compound, space group, case, theory, remark, quadrupole coupling eQVzz/h of ⁵⁵Mn [MHz]
wurtzite gallium nitride, P63mc, "substitutional Mn impurity at the Ga site adjacent to a H interstitial defect, charge +1, spin 2, about Cs symmetry, nucleus: Mn with 4 N at 1.89 to 2.43 Å, 1 H at 1.94 Å and 2 Ga at 2.72 Å, part of the defect and with the most spin", PBEsol on HSE06 geometries, not checked against measurements, -77.6
tetragonal strontium titanate, -, "substitutional Mn impurity at the Ti site, charge -1, spin 2, about C1 symmetry, nucleus: Mn with 6 O at 1.92 to 2.10 Å, part of the defect and with the most spin", PBEsol on HSE06 geometries, not checked against measurements; some of the distortion may be the host's own, -46.3